Calculated properties

| Compound | Symmetry | System | Method | Result |
|---|---|---|---|---|
| lanthanum cuprate (La2CuO4) | P21/c | - | r2SCAN+U | computed smallest direct band-gap energy Eg,dir 2.05 eV |
| V2FeB2 | P4/mbm | u: 6.6, double counting: fixed, bands: r2scan, kelvin: 600 | r2SCAN+DMFT at 600 K with U = 6.6 eV and a fixed double counting, paramagnetic | paramagnetic DMFT band gap 0.0 eV; maximum persistent local magnetic moment along one axis in the paramagnetic state (DMFT) 1.01 μ_B; max. local √⟨m_z²⟩ (DMFT) 1.90 μ_B |
| FeCoNi4 | Pmmm | (031) surface plane | r²SCAN | WF 5.0 eV |
| Ga6B | P1 | - | r²SCAN | calculated density 5.77 g/cc; energy above the lowest-energy combination of other phases 85 meV atom⁻¹; cohesive energy Ec 3.23 eV atom⁻¹; total density of states (TDOS) at EF 0.16 per eV per atom |
| Hf2Fe17 | P63/mmc | - | r²SCAN | formation energy per atom 0.0 eV atom⁻¹ |
| La3CuO5 | P21/m | - | r²SCAN | formation energy per atom -3.1 eV atom⁻¹ |
| CoAl2Si | C2/m | - | r²SCAN | calculated density 4.30 g/cc; energy above the lowest-energy combination of other phases 211 meV atom⁻¹; cohesive energy Ec 4.29 eV atom⁻¹; total density of states (TDOS) at EF 0.26 per eV per atom |
| Zr2Nb5WFe11 | P-6m2 | double counting: fixed, bands: pbesol, kelvin: 600 | PBEsol+DMFT at 600 K with a fixed double counting, paramagnetic | paramagnetic DMFT band gap 0.0 eV; mass renormalisation factor within DMFT 2.08; Sommerfeld coefficient γ per formula unit from DMFT 199.6 mJ/(mol K²); maximum persistent local magnetic moment along one axis in the paramagnetic state (DMFT) 1.02 μ_B; max. local √⟨m_z²⟩ (DMFT) 2.06 μ_B |